DFT results

Crystal	Symmetry	Theory	Remark	Magnetic moment [μB/atom]
WC-type molybdenum monophosphide	-	r²SCAN	-	0.00
TiTaVO6	P42nm	r²SCAN	the magnetic order is undecided	0.22
Pb2La2O7	Fd-3m	r²SCAN	-	0.00
wolframite-type gallium orthotantalate	-	HSE06	-	0.00